{"formula": "isolated Ge adatom on the fully condensed, siloxane-capped α-quartz SiO2(0001) surface", "xc": "transition-state theory on PBEsol with r2SCAN+rVV10's prefactor", "remark": "the same calculation in r2SCAN+rVV10 missed its lab check on barriers; the prefactor is assumed, and may be tenfold off", "hop frequency per pathway in the second easiest direction at 25 °C [s⁻¹]": 9.9e+08, "hop frequency per pathway in the second easiest direction at 100 °C [s⁻¹]": 4.9e+09, "hop frequency per pathway in the second easiest direction at 250 °C [s⁻¹]": 3e+10, "hop frequency per pathway in the second easiest direction at 400 °C [s⁻¹]": 8.1e+10}
{"formula": "individual Ga adatom on the (2×1) reconstruction of Si(100) with all dimer atoms singly H-terminated", "xc": "transition-state theory on PBEsol with r2SCAN+rVV10's prefactor", "remark": "the same calculation in r2SCAN+rVV10 missed its lab check on barriers", "hop frequency per pathway in the second easiest direction at 25 °C [s⁻¹]": 720000, "hop frequency per pathway in the second easiest direction at 100 °C [s⁻¹]": 1.3e+07, "hop frequency per pathway in the second easiest direction at 250 °C [s⁻¹]": 3.7e+08, "hop frequency per pathway in the second easiest direction at 400 °C [s⁻¹]": 2.4e+09}
{"formula": "isolated Si adatom on W(211)", "xc": "transition-state theory on r2SCAN+rVV10 with PBEsol's prefactor", "remark": "this method missed its lab check on barriers; the program warned about an electronic state; the slab's magnetism may be an artefact", "hop frequency per pathway in the second easiest direction at 25 °C [s⁻¹]": 1.7e-19, "hop frequency per pathway in the second easiest direction at 100 °C [s⁻¹]": 3.6e-13, "hop frequency per pathway in the second easiest direction at 250 °C [s⁻¹]": 5.8e-06, "hop frequency per pathway in the second easiest direction at 400 °C [s⁻¹]": 0.058}
{"formula": "a single Ag adatom on Ge(100)-(2×1), with one H on each dimer atom", "xc": "transition-state theory on rev-vdW-DF2 with r2SCAN+rVV10's prefactor", "remark": "the same calculation in r2SCAN+rVV10 missed its lab check on barriers; a lower route may have been missed; it lies within the top layers, so is no ordinary adatom; it has partly or wholly broken a bond of the surface; the prefactor is assumed, and may be tenfold off", "hop frequency per pathway in the second easiest direction at 25 °C [s⁻¹]": 4.7, "hop frequency per pathway in the second easiest direction at 100 °C [s⁻¹]": 920, "hop frequency per pathway in the second easiest direction at 250 °C [s⁻¹]": 380000, "hop frequency per pathway in the second easiest direction at 400 °C [s⁻¹]": 1.1e+07}
{"formula": "single Rh atom adsorbed on the pristine β-Mo2N(001) surface", "xc": "transition-state theory on RPBE with rev-vdW-DF2's prefactor", "remark": "the same calculation in r2SCAN+rVV10 missed its lab check on barriers", "hop frequency per pathway in the second easiest direction at 25 °C [s⁻¹]": 1.4e-07, "hop frequency per pathway in the second easiest direction at 100 °C [s⁻¹]": 0.00088, "hop frequency per pathway in the second easiest direction at 250 °C [s⁻¹]": 19, "hop frequency per pathway in the second easiest direction at 400 °C [s⁻¹]": 4700}
{"formula": "Si/NiAl(110) (single adatom, bare surface)", "xc": "transition-state theory on rev-vdW-DF2 with r2SCAN+rVV10's prefactor", "remark": "the same calculation in r2SCAN+rVV10 missed its lab check on barriers", "hop frequency per pathway in the second easiest direction at 25 °C [s⁻¹]": 110, "hop frequency per pathway in the second easiest direction at 100 °C [s⁻¹]": 15000, "hop frequency per pathway in the second easiest direction at 250 °C [s⁻¹]": 4.1e+06, "hop frequency per pathway in the second easiest direction at 400 °C [s⁻¹]": 9.1e+07}
{"formula": "isolated Pd adatom on Cu(110)", "xc": "transition-state theory on PBEsol with r2SCAN+rVV10's prefactor", "remark": "the same calculation in r2SCAN+rVV10 missed its lab check on barriers", "hop frequency per pathway in the second easiest direction at 25 °C [s⁻¹]": 6e-17, "hop frequency per pathway in the second easiest direction at 100 °C [s⁻¹]": 3.5e-11, "hop frequency per pathway in the second easiest direction at 250 °C [s⁻¹]": 0.00013, "hop frequency per pathway in the second easiest direction at 400 °C [s⁻¹]": 0.57}
{"formula": "a single B adatom on Ru(10-10)", "xc": "transition-state theory on RPBE with PBEsol's prefactor", "remark": "the same calculation in r2SCAN+rVV10 missed its lab check on barriers; the program warned about an electronic state; the slab's magnetism may be an artefact", "hop frequency per pathway in the second easiest direction at 25 °C [s⁻¹]": 0.00014, "hop frequency per pathway in the second easiest direction at 100 °C [s⁻¹]": 0.33, "hop frequency per pathway in the second easiest direction at 250 °C [s⁻¹]": 2300, "hop frequency per pathway in the second easiest direction at 400 °C [s⁻¹]": 310000}
{"formula": "isolated Si adatom on Ir(110)", "xc": "transition-state theory on PBEsol", "remark": "the same calculation in r2SCAN+rVV10 missed its lab check on barriers; a lower route may have been missed", "hop frequency per pathway in the second easiest direction at 25 °C [s⁻¹]": 6.4e-09, "hop frequency per pathway in the second easiest direction at 100 °C [s⁻¹]": 9e-05, "hop frequency per pathway in the second easiest direction at 250 °C [s⁻¹]": 4.7, "hop frequency per pathway in the second easiest direction at 400 °C [s⁻¹]": 2000}
{"formula": "a single S adatom on bare GaN(10-10)", "xc": "transition-state theory on PBEsol with r2SCAN+rVV10's prefactor", "remark": "the same calculation in r2SCAN+rVV10 missed its lab check on barriers; the program warned about an electronic state; assumes that the spin changes freely along the path", "hop frequency per pathway in the second easiest direction at 25 °C [s⁻¹]": 6.8e-18, "hop frequency per pathway in the second easiest direction at 100 °C [s⁻¹]": 9.3e-12, "hop frequency per pathway in the second easiest direction at 250 °C [s⁻¹]": 9.3e-05, "hop frequency per pathway in the second easiest direction at 400 °C [s⁻¹]": 0.71}
{"formula": "a single H adatom on bare AlN(10-10)", "xc": "transition-state theory on PBEsol with r2SCAN+rVV10's prefactor", "remark": "the same calculation in r2SCAN+rVV10 missed its lab check on barriers; the prefactor is assumed, and may be tenfold off", "hop frequency per pathway in the second easiest direction at 25 °C [s⁻¹]": 2.6e-14, "hop frequency per pathway in the second easiest direction at 100 °C [s⁻¹]": 6.6e-09, "hop frequency per pathway in the second easiest direction at 250 °C [s⁻¹]": 0.010, "hop frequency per pathway in the second easiest direction at 400 °C [s⁻¹]": 29}
{"formula": "isolated Au adatom on Ag(110)", "xc": "transition-state theory on PBEsol with r2SCAN+rVV10's prefactor", "remark": "the same calculation in r2SCAN+rVV10 missed its lab check on barriers", "hop frequency per pathway in the second easiest direction at 25 °C [s⁻¹]": 1.1e-07, "hop frequency per pathway in the second easiest direction at 100 °C [s⁻¹]": 0.00082, "hop frequency per pathway in the second easiest direction at 250 °C [s⁻¹]": 21, "hop frequency per pathway in the second easiest direction at 400 °C [s⁻¹]": 5900}
{"formula": "isolated Co adatom on Al(110)", "xc": "transition-state theory on r2SCAN+rVV10", "remark": "this method missed its lab check on barriers; the adatom is metastable, as it's lower once it enters or rearranges the surface; the prefactor is assumed, and may be tenfold off", "hop frequency per pathway in the second easiest direction at 25 °C [s⁻¹]": 3.1e-17, "hop frequency per pathway in the second easiest direction at 100 °C [s⁻¹]": 2.4e-11, "hop frequency per pathway in the second easiest direction at 250 °C [s⁻¹]": 0.00012, "hop frequency per pathway in the second easiest direction at 400 °C [s⁻¹]": 0.66}